{"compound": "initially unpassivated gold (111) surface with oxygen adsorbed to an areal density of 3.4 atoms/nm²", "system": "reaction O(g) → O(surface), 0.87 nm² cell", "method": "r2SCAN+rVV10", "remark": "this method missed its lab check; a rebuilt layer, which a real surface needn't reach", "mean reaction energy (from zero up to this coverage) [eV]": -2.97}
{"compound": "rearranged form of amorphous Si3N4 with F and NH, after adsorbing 5.2 HF per nm²", "system": "reaction HF(g) → HF(surface, split or whole), 1.16 nm² cell", "method": "RPBE//r2SCAN+rVV10", "remark": "not checked against measurements; a rebuilt layer, which a real surface needn't reach; its edge-sharing tetrahedra may be unusually reactive; one patch of a glass that a learned potential made", "mean reaction energy (from zero up to this coverage) [eV]": -1.49, "mean reaction energy (from 3.4 per nm² up to this coverage) [eV]": -0.64}
{"compound": "NbN(100), bare before modification, with each of 10.3 N per nm² replaced by 3 F", "system": "reaction N(surface) + 3/2 F2(g) → 3 F(surface) + 1/2 N2(g), 0.78 nm² cell", "method": "r2SCAN+rVV10", "remark": "not checked against measurements; a rebuilt layer, which a real surface needn't reach; the slab may be too thin", "mean reaction energy (from zero up to this coverage) [eV]": -10.28}
{"compound": "1.6 O per nm² adsorbed on fully Cl-capped Ge(111) (one Cl on every topmost Ge)", "system": "reaction O(g) → O(surface), 1.25 nm² cell", "method": "RPBE//r2SCAN+rVV10", "remark": "r2SCAN+rVV10 missed its lab check on metals; a rebuilt layer, which a real surface needn't reach", "mean reaction energy (from zero up to this coverage) [eV]": -4.19}
{"compound": "initially unpassivated rhodium (100) surface with iodine adsorbed to an areal density of 0.9 atoms/nm²", "system": "reaction HI(g) → I(surface) + 1/2 H2(g), 1.15 nm² cell", "method": "r2SCAN+rVV10", "remark": "this method missed its lab check; its electronic state is in doubt", "mean reaction energy (from zero up to this coverage) [eV]": -3.02}
{"compound": "H-capped 4H-SiC(0001) with 6.1 H per nm² swapped for Br (one H on every top Si before exchange)", "system": "reaction H(surface) + 1/2 Br2(g) → Br(surface) + 1/2 H2(g), 0.98 nm² cell", "method": "rev-vdW-DF2//r2SCAN+rVV10", "remark": "r2SCAN+rVV10 missed its lab check on metals; on the hexagonally stacked one of this polytype's two terraces", "mean reaction energy (from zero up to this coverage) [eV]": -1.15}
{"compound": "initially bare Si-Co-Si-trilayer-terminated CoSi2(111) after adsorption of 3.6 Br per nm²", "system": "reaction Br(g) → Br(surface), 1.10 nm² cell", "method": "rev-vdW-DF2//r2SCAN+rVV10", "remark": "not checked against measurements", "mean reaction energy (from zero up to this coverage) [eV]": -2.87}
{"compound": "fluorinated β-Ga2O3 (010) surface in reconstructed form, terminal and bridging F present, with 2.2 O per nm² replaced by 2 F each", "system": "reaction O(surface) + F2(g) → 2 F(surface) + 1/2 O2(g), 1.37 nm² cell", "method": "r2SCAN+rVV10", "remark": "not checked against measurements; a rebuilt layer, which a real surface needn't reach", "mean reaction energy (from zero up to this coverage) [eV]": -4.08}
{"compound": "initially unpassivated silver (111) surface with hydrogen adsorbed to an areal density of 1.2 atoms/nm²", "system": "reaction H(g) → H(surface), 0.86 nm² cell", "method": "rev-vdW-DF2//r2SCAN+rVV10", "remark": "r2SCAN+rVV10 missed its lab check", "mean reaction energy (from zero up to this coverage) [eV]": -2.21}
{"compound": "initially bare α-Al2O3(1-102), after replacing 1.6 O per nm² by 2 F each", "system": "reaction O(surface) + 2 HF(g) → 2 F(surface) + H2O(g), 1.22 nm² cell", "method": "RPBE//r2SCAN+rVV10", "remark": "not checked against measurements; a rebuilt layer, which a real surface needn't reach", "mean reaction energy (from zero up to this coverage) [eV]": -1.85, "mean reaction energy (from 0.8 per nm² up to this coverage) [eV]": -1.90}
{"compound": "initially bare tetragonal SrTiO3(001), TiO2-ended, after adsorbing 5.0 HCl per nm²", "system": "reaction HCl(g) → HCl(surface, split or whole), 1.21 nm² cell", "method": "RPBE//r2SCAN+rVV10", "remark": "not checked against measurements; a rebuilt layer, which a real surface needn't reach", "mean reaction energy (from zero up to this coverage) [eV]": -1.01, "mean reaction energy (from 2.5 per nm² up to this coverage) [eV]": -0.82}
{"compound": "initially clean InP(110) after adsorption of 12.2 H atoms per nm²", "system": "reaction 1/2 H2(g) → H(surface), 1.47 nm² cell", "method": "r2SCAN+rVV10", "remark": "this method missed its lab check on metals; a rebuilt layer, which a real surface needn't reach", "mean reaction energy (from 10.9 per nm² up to this coverage) [eV]": 0.37}
{"compound": "hydroxylated monoclinic ZrO2(001), with 7.5 bridging OH per nm², after replacing 7.5 OH per nm² by Br", "system": "reaction OH(surface) + HBr(g) → Br(surface) + H2O(g), 1.07 nm² cell", "method": "HSE06//r2SCAN+rVV10", "remark": "not checked against measurements", "mean reaction energy (from zero up to this coverage) [eV]": 0.22, "mean reaction energy (from 5.6 per nm² up to this coverage) [eV]": 0.74}
{"compound": "AlN(0001), with three F for every four top Al atoms, after replacing 4.0 N per nm² by 3 F each", "system": "reaction N(surface) + 3/2 F2(g) → 3 F(surface) + 1/2 N2(g), 1.00 nm² cell", "method": "HSE06//r2SCAN+rVV10", "remark": "not checked against measurements; a rebuilt layer, which a real surface needn't reach; the polar slab has an unscreened field", "mean reaction energy (from zero up to this coverage) [eV]": -11.68}
{"compound": "diamond(100)-(2×1), with one H on each dimer atom, after replacing 15.8 H per nm² by F", "system": "reaction H(surface) + 1/2 F2(g) → F(surface) + 1/2 H2(g), 1.01 nm² cell", "method": "rev-vdW-DF2//r2SCAN+rVV10", "remark": "r2SCAN+rVV10 missed its lab check on metals", "mean reaction energy (from zero up to this coverage) [eV]": -1.70}
{"compound": "rearranged hexagonal La2O3(0001) surface, hydroxylated with OH groups, with 2.5 Cl/nm² substituted one-for-one for OH", "system": "reaction OH(surface) + 1/2 Cl2(g) → Cl(surface) + 1/2 O2(g) + 1/2 H2(g), 1.20 nm² cell", "method": "rev-vdW-DF2//r2SCAN+rVV10", "remark": "not checked against measurements; a rebuilt layer, which a real surface needn't reach", "mean reaction energy (from zero up to this coverage) [eV]": 0.48}
{"compound": "initially clean (010) facet of α-phase MoO3 with HF adsorbed to a surface density of 10.8 × 10¹⁴ molecules/cm²", "system": "reaction HF(g) → HF(surface, split or whole), 1.29 nm² cell", "method": "r2SCAN+rVV10", "remark": "not checked against measurements; a rebuilt layer, which a real surface needn't reach; the slab may be too thin", "mean reaction energy (from zero up to this coverage) [eV]": -0.58, "mean reaction energy (from 7.0 per nm² up to this coverage) [eV]": -0.55}
{"compound": "rearranged form of fluorinated wurtzite ZnO(10-10), with F, after replacing 4.5 O per nm² by 2 F each", "system": "reaction O(surface) + 2 HF(g) → 2 F(surface) + H2O(g), 1.34 nm² cell", "method": "HSE06//r2SCAN+rVV10", "remark": "not checked against measurements; a rebuilt layer, which a real surface needn't reach", "mean reaction energy (from zero up to this coverage) [eV]": -0.76, "mean reaction energy (from 3.0 per nm² up to this coverage) [eV]": -0.79}
{"compound": "initially bare Co(0001), after adsorbing 1.6 Cl per nm²", "system": "reaction 1/2 Cl2(g) → Cl(surface), 0.63 nm² cell", "method": "rev-vdW-DF2//r2SCAN+rVV10", "remark": "r2SCAN+rVV10 missed its lab check", "mean reaction energy (from zero up to this coverage) [eV]": -2.36}
{"compound": "initially clean GaAs(110) after adsorption of 4.4 Br atoms per nm²", "system": "reaction Br(g) → Br(surface), 1.35 nm² cell", "method": "rev-vdW-DF2//r2SCAN+rVV10", "remark": "r2SCAN+rVV10 missed its lab check on metals; a rebuilt layer, which a real surface needn't reach", "mean reaction energy (from zero up to this coverage) [eV]": -2.75}
{"compound": "S/NiSi(010) (coverage 0.9 atoms nm⁻², clean starting surface, Pnma cell with b shortest)", "system": "reaction H2S(g) → S(surface) + H2(g), 1.13 nm² cell", "method": "r2SCAN+rVV10", "remark": "not checked against measurements; a rebuilt layer, which a real surface needn't reach; the starting surface has a lower form", "mean reaction energy (from zero up to this coverage) [eV]": -1.98}
{"compound": "S/Si(100), coverage 6.8 S nm⁻², adsorbed on the clean p(2×2) buckled-dimer reconstruction", "system": "reaction 1/2 S2(g) → S(surface), 1.18 nm² cell", "method": "HSE06//r2SCAN+rVV10", "remark": "r2SCAN+rVV10 missed its lab check on metals; a rebuilt layer, which a real surface needn't reach", "mean reaction energy (from zero up to this coverage) [eV]": -2.35, "mean reaction energy (from 3.4 per nm² up to this coverage) [eV]": -2.40}
{"compound": "initially unpassivated niobium (110) surface with sulfur adsorbed to an areal density of 6.5 atoms/nm²", "system": "reaction H2S(g) → S(surface) + H2(g), 0.92 nm² cell", "method": "RPBE//r2SCAN+rVV10", "remark": "r2SCAN+rVV10 missed its lab check", "mean reaction energy (from zero up to this coverage) [eV]": -2.61}
{"compound": "initially bare Mo(100), after adsorbing 2.5 Br per nm²", "system": "reaction Br(g) → Br(surface), 0.79 nm² cell", "method": "rev-vdW-DF2//r2SCAN+rVV10", "remark": "r2SCAN+rVV10 missed its lab check; r2SCAN+rVV10's magnetism here may be an artefact", "mean reaction energy (from zero up to this coverage) [eV]": -4.28}
{"compound": "initially bare rutile TiO2(110), after replacing 3.5 O per nm² by S", "system": "reaction O(surface) + H2S(g) → S(surface) + H2O(g), 1.15 nm² cell", "method": "rev-vdW-DF2//r2SCAN+rVV10", "remark": "not checked against measurements; sensitive to the slab's thickness", "mean reaction energy (from zero up to this coverage) [eV]": 0.58, "mean reaction energy (from 2.6 per nm² up to this coverage) [eV]": 0.49}
{"compound": "amorphous HfO2 with 6.7 OH per nm², after adsorbing 1.7 HCl per nm²", "system": "reaction HCl(g) → HCl(surface, split or whole), 1.20 nm² cell", "method": "RPA@PBEsol//r2SCAN+rVV10", "remark": "not checked against measurements; a rebuilt layer, which a real surface needn't reach; one patch of a glass that a learned potential made", "mean reaction energy (from zero up to this coverage) [eV]": -1.44}
{"compound": "initially bare monoclinic WO3(001), after replacing 0.9 O per nm² by 2 Cl each", "system": "reaction O(surface) + Cl2(g) → 2 Cl(surface) + 1/2 O2(g), 1.08 nm² cell", "method": "rev-vdW-DF2//r2SCAN+rVV10", "remark": "not checked against measurements", "mean reaction energy (from zero up to this coverage) [eV]": 0.42}
{"compound": "initially bare Cu(100), after adsorbing 3.9 F per nm²", "system": "reaction 1/2 F2(g) → F(surface), 1.01 nm² cell", "method": "rev-vdW-DF2//r2SCAN+rVV10", "remark": "r2SCAN+rVV10 missed its lab check", "mean reaction energy (from zero up to this coverage) [eV]": -2.96, "mean reaction energy (from 1.0 per nm² up to this coverage) [eV]": -2.95}
{"compound": "GaN (0001) face bearing NH3 on one in four first-layer Ga atoms and NH2 on all the others, once it has adsorbed 1.0 HF/nm²", "system": "reaction HF(g) → HF(surface, split or whole), 1.05 nm² cell", "method": "RPBE//r2SCAN+rVV10", "remark": "not checked against measurements; the polar slab has an unscreened field", "mean reaction energy (from zero up to this coverage) [eV]": -1.55}
{"compound": "initially unpassivated iridium (100) surface with nitrogen adsorbed to an areal density of 0.9 atoms/nm²", "system": "reaction NH3(g) → N(surface) + 3/2 H2(g), 1.18 nm² cell", "method": "r2SCAN+rVV10", "remark": "this method missed its lab check", "mean reaction energy (from zero up to this coverage) [eV]": 0.71}
{"compound": "initially unpassivated tungsten (110) surface with sulfur adsorbed to an areal density of 7.1 atoms/nm²", "system": "reaction 1/2 S2(g) → S(surface), 0.85 nm² cell", "method": "RPBE//r2SCAN+rVV10", "remark": "r2SCAN+rVV10 missed its lab check", "mean reaction energy (from zero up to this coverage) [eV]": -3.17, "mean reaction energy (from 4.7 per nm² up to this coverage) [eV]": -2.83}
{"compound": "initially unpassivated palladium (111) surface with oxygen adsorbed to an areal density of 5.1 atoms/nm²", "system": "reaction H2O(g) → O(surface) + H2(g), 0.79 nm² cell", "method": "rev-vdW-DF2//r2SCAN+rVV10", "remark": "r2SCAN+rVV10 missed its lab check; a rebuilt layer, which a real surface needn't reach; its electronic state is in doubt; r2SCAN+rVV10's magnetism here may be an artefact", "mean reaction energy (from zero up to this coverage) [eV]": 1.14}